Calculated properties

trigonal tantalum niobium carbide (TaNbC) (space group P3m1) by r²SCAN → mean atomic volume 14.0 Å3/atom
BaSrIrCu (space group R3m) by r2SCAN+rVV10 → mean atomic volume 32.3 Å3/atom
tetragonal strontium ruthenium germanide (SrRuGe) (space group P4/nmm) by r2SCAN+rVV10 → mean atomic volume 22.8 Å3/atom
Hf3.75Sc1.25Ge4 (space group Pnma), random alloy by r²SCAN → mean atomic volume 18.8 Å3/atom